ordered W₀.₅Mo₀.₅S₂ (Cm, #8), two-dimensional crystal, 2-layer; DFT (LDA); hole mass (harmonic mean over directions): 0.841 m_e
Ba₂SrTiMoO₈ (R3m, #160); DFT-PBEsol (remark: doubtful); hole mass (harmonic mean over directions): 1.545 m_e
Mg₃CdZn₄O₈ (P3m1, #156); DFT-PBEsol; hole mass (harmonic mean over directions): 0.642 m_e; energy of mixing from CdZnO2 and MgZnO2 in the P3m1 structure: -1.472 meV/atom
Pt₃ZnSO₅ (Pm, #6); DFT-r2SCAN (remark: doubtful); hole mass (harmonic mean over directions): 0.707 m_e
Pb₄SO₃ (Pm, #6); rVV10; hole mass (harmonic mean over directions): 1.473 m_e
ordered Sn₀.₇₅Si₀.₂₅O₂ (P2/m, #10); DFT-PBE; hole mass (harmonic mean over directions): 1.680 m_e; shear modulus (Hill average): 95.16 GPa; Young's modulus (Hill average): 245.1 GPa; Poisson's ratio (Hill average): 0.288; longitudinal speed of sound in a polycrystal: 7.161 km/s; transverse speed of sound in a polycrystal: 3.909 km/s
rhombohedral GaLaO₃ (R3̄c, #167); LAK (remark: doubtful); hole mass (harmonic mean over directions): 1.330 m_e
ordered MoS₁.₅Te₀.₅ (Cm, #8), two-dimensional crystal, thickness 1 layer; PBE+D3(BJ) (remark: doubtful); hole mass (harmonic mean over directions): 0.777 m_e
BiSbSeTe₂ (R3m, #160); r2SCAN+D3(BJ); hole mass (harmonic mean over directions): 0.064 m_e
Y₂In₂Al₃GaO₁₂ (R3, #146); DFT-r2SCAN; hole mass (harmonic mean over directions): 1.752 m_e
GeSb₂Se₄ (R3m, #160); vdW-DF-cx (remark: doubtful: the gap is so narrow that the bands may be inverted); hole mass (harmonic mean over directions): 0.135 m_e
Mg₂Cd₂Te₃Se (C2, #5); PBE+D3; hole mass (harmonic mean over directions): 0.262 m_e; energy of mixing from MgCdTe2 and MgCdSe2 in the I-42d structure: 5.775 meV/atom
ordered Rb₀.₅K₀.₅H (R3̄m, #166); DFT-PBE (remark: doubtful); hole mass (harmonic mean over directions): 1.042 m_e
Sb4S3Se3 (P2/m), sheet, 1 layer; DFT (LDA); hole mass (harmonic mean over directions): 0.474 m_e
Y2ScInN4 (R-3m); DFT-PBE; hole mass (harmonic mean over directions): 0.561 m_e; shear modulus (Hill average): 100.3 GPa; Young's modulus (Hill average): 250.8 GPa; elastic constant C11: 326.0 GPa; elastic constant C12: 98.71 GPa
KTaO3 (R-3); DFT-r2SCAN (remark: doubtful); hole mass (harmonic mean over directions): 2.175 m_e
Sc2AlInN4 (Cm); DFT-PBEsol; hole mass (harmonic mean over directions): 0.486 m_e; energy of mixing from Sc3InN4 and Al3InN4 in the C2/m structure: 35.72 meV/atom
3R-molybdenum(IV) selenide (R3m, #160), two-dimensional crystal, 4-layer; rev-vdW-DF2; hole mass (harmonic mean over directions): 0.835 m_e
Ga₂AlInO₆ (R3, #146); revPBE (remark: doubtful); hole mass (harmonic mean over directions): 1.504 m_e
Sb₂SeTe₂ (Pm, #6), two-dimensional crystal, thickness 1 layer; PBE+D3(BJ); hole mass (harmonic mean over directions): 0.551 m_e
SnPtS₂Se₂ (P2/m, #10), two-dimensional crystal, thickness 1 layer; DFT (LDA); hole mass (harmonic mean over directions): 0.480 m_e
Na₂Sr₆BiSbO₁₂ (R3̄, #148); DFT-PBE (remark: doubtful); hole mass (harmonic mean over directions): 2.521 m_e
YSc₂In₃AlGaN₈ (Cm, #8); DFT (LDA) (remark: doubtful); hole mass (harmonic mean over directions): 0.613 m_e
ordered AlAs₀.₇₅Sb₀.₂₅ (R3m, #160); DFT-PBE; hole mass (harmonic mean over directions): 0.244 m_e; shear modulus (Hill average): 36.15 GPa; Young's modulus (Hill average): 90.62 GPa; elastic constant C11: 115.1 GPa; elastic constant C12: 36.56 GPa
LuSi₂NbO₈ (I4̄m2, #119); DFT-PBE; hole mass (harmonic mean over directions): 3.331 m_e; shear modulus (Hill average): 94.43 GPa; Young's modulus (Hill average): 244.2 GPa; elastic constant C11: 362.7 GPa; elastic constant C12: 54.58 GPa; elastic constant C13: 129.5 GPa
Sb₈Se₆Te₃S₃, two-dimensional crystal; DFT-PBE; hole mass (harmonic mean over directions): 0.530 m_e
Li₂SeO₄ (lithium selenate) (Cmcm, #63); DFT-PBEsol; hole mass (harmonic mean over directions): 2.306 m_e
ordered CuBr₀.₂₅Cl₀.₇₅ (P4̄3m, #215); DFT-PBEsol; hole mass (harmonic mean over directions): 0.607 m_e; shear modulus (Hill average): 11.16 GPa; Young's modulus (Hill average): 31.54 GPa; highest zone-centre vibration of the computed cell: 247.6 cm⁻¹; energy of mixing from CuCl and CuBr in the F-43m structure: 2.385 meV/atom; Poisson's ratio (Hill average): 0.413
Mg₂TiGeO₆ (R3, #146); DFT-r2SCAN; hole mass (harmonic mean over directions): 1.604 m_e
Ti₃SiO₈ (Immm, #71); DFT-PBEsol; hole mass (harmonic mean over directions): 1.903 m_e; energy of mixing from TiO2 and SiO2 in the P42/mnm structure: 40.99 meV/atom
ZnCdSc₄O₈ (R3m, #160); DFT-PBEsol (remark: doubtful); hole mass (harmonic mean over directions): 2.071 m_e
ordered SnS₁.₂₅Se₀.₇₅ (Pm, #6); LAK (remark: doubtful); hole mass (harmonic mean over directions): 0.475 m_e